Computed values

nitrogen substituting for oxygen near the interface of amorphous Al₂O₃ on amorphous InGaZn₄O₇, 6.4 Å into the amorphous InGaZn4O7 from interface 1, at a site bonded to 1 Ga + 1 In + 2 Zn, Fermi level at the VBM of amorphous InGaZn4O7, against N2 molecules and O2 molecules
functional: r2SCAN meta-GGA
remark: one site in one model; a nearby site is lower; a lower state of another sort isn't counted; includes a wider rearrangement of the stack; not converged with the cell's size; not checked against measurements
formation energy of the defect with charge q = +5: 2.18 eV

CH₃CH(CH₂)CH₃ adsorbate on Al/Cu-terminated η2-CuAl(001) slab (axes b < c < a)
functional: rev-vdW-DF2
remark: this method missed its lab check
formation energy w.r.t. CH₄(g) + H₂(g): 1.69 eV

interstitial C near the Si(001)/Si₄O₅N₂ interface, 0.7 Å into the Si from interface 2, bonded to 1 H + 3 Si at charge +2, bonded to 3 Si at charge -2, Fermi level at the VBM of Si, against graphite
functional: HSE06 hybrid DFT
remark: one site in one model; includes a wider rearrangement of the stack; its rebonding leaves an atom further out short of a bond; not converged with the cell's size; not checked against measurements
formation energy of the defect with charge q = -2: 4.94 eV

N-doped amorphous Ga-Zn-O (one N_O, Ga:Zn = 1:2), at an O site originally bonded to Ga at 1.86 Å, Ga at 1.88 Å, Zn at 1.96 Å, Fermi level at the conduction band minimum, against ½N2 and ½O2
functional: HISS
remark: a learned potential made the glass; not checked against measurements, and a related check on crystals missed; one site in one model
formation energy at charge +1: 6.68 eV
formation energy at charge -1: 3.05 eV

SiH₂OC(CH₃)(CHC(CH₃)(O))* on Ir(100)
functional: r²SCAN+rVV10//rev-vdW-DF2
remark: the same calculation in rev-vdW-DF2 missed its lab check
E_form using CH₄, H₂O, SiH₄ and H₂ gases as references: 1.75 eV

H interstitial defect in a low-density amorphous InGaZnO₄ network (5.53 g cm⁻³), mean over 5 sites with 2 In around the hydroxyl's O, Fermi level at the conduction band minimum, against ½H2
functional: HSE06 hybrid DFT
remark: a learned potential made the glass; not checked against measurements
formation energy at charge +1: -0.68 eV

RuCp adsorbed on Al/Ru-terminated RuAl(110)
functional: optB88-vdW//rev-vdW-DF2
remark: the same calculation in rev-vdW-DF2 missed its lab check
formation energy referenced to solid Ru and gas-phase CH₄ and H₂: 4.86 eV

CH3O adsorbed on Mo(110) precovered with 10.7 O per nm², 1.12 nm² cell
functional: optB88-vdW//rev-vdW-DF2
remark: the same calculation in rev-vdW-DF2 missed its lab check on clean surfaces; the layer rearranges into a lower form than its reference; the layer has a lower arrangement that the search missed
reaction energy to form it from the gases CH₄, H₂O and H₂: -0.78 eV
ΔΔE_ads vs. clean surface (positive = weaker binding): -0.14 eV

SiH₃SiH₂* on Co–Si-terminated CoSi(100) with 1.9 preadsorbed Cp groups per nm², 1.56 nm² cell
functional: rev-vdW-DF2
remark: this method missed its lab check on clean surfaces
formation energy w.r.t. SiH₄(g) + H₂(g): -2.44 eV

In vacancy near the heterointerface of In₀.₅Ga₀.₅As grown pseudomorphically on InP(001), 0.8 Å into the InP from interface 1, at a site bonded to 2 As + 2 P, Fermi level at the VBM of In0.5Ga0.5As, against tetragonal In
functional: HISS
remark: one site in one model; the defect moves or rebonds away from this site; a hybrid's energy for a metal is a doubtful reference; not checked against measurements
formation energy of the defect with charge q = +3: 3.14 eV
formation energy of the defect with charge q = +2: 3.55 eV
formation energy of the defect with charge q = 0: 4.39 eV

AlH2Cp adsorbed on Al-terminated NiAl(100)
functional: r²SCAN+rVV10//rev-vdW-DF2
remark: the same calculation in rev-vdW-DF2 missed its lab check; an adsorbate's ring lies on the surface, and has nearly left its metal
formation energy (against AlH2Cp(g)): -3.75 eV
formation energy referenced to solid Al and gas-phase CH₄ and H₂: 3.66 eV

CHCHC adsorbed on Rh(100)
functional: rev-vdW-DF2
remark: this method missed its lab check
formation energy w.r.t. CH₄(g) + H₂(g): 2.97 eV

NH adspecies on the Al termination of Ni₂Al₃(10-11)
functional: rev-vdW-DF2
remark: this method missed its lab check
formation energy w.r.t. NH₃(g) + H₂(g): -1.26 eV

an O vacancy near the interface of Al2SiO5 on GaN(0001), 4.8 Å into the amorphous Al2SiO5 from interface 2, the N face, (000-1), of GaN against Al2SiO5, at a site bonded to 3 Al, Fermi level at the VBM of GaN, against O2 molecules
functional: HISS
remark: one site in one model; not converged with the cell's size; not checked against measurements
formation energy of the defect with charge q = 0: 6.68 eV

interstitial Si near the interface of HfO2/SiO2 on Si(001), 0.4 Å into the amorphous SiO2 from interface 2, the first interface of SiO2 with HfO2, bonded to 3 O + 1 Si at charge +2, bonded to 3 O + 1 Si at charge 0, Fermi level at the VBM of Si, against Si
functional: HISS
remark: one site in one model; includes a wider rearrangement of the stack; not converged with the cell's size; not checked against measurements
formation energy of the defect with charge q = +2: -0.66 eV

SiH2I adsorbed on Si-terminated NiSi2(111) precovered with 1.7 PF3 per nm², 1.15 nm² cell
functional: optB88-vdW//rev-vdW-DF2
remark: the same calculation in rev-vdW-DF2 missed its lab check on clean surfaces; an adsorbed state may be short-lived
reaction energy to form it from the gases SiH₄, HI and H₂: -1.79 eV
ΔΔE_ads vs. clean surface (positive = weaker binding): -0.17 eV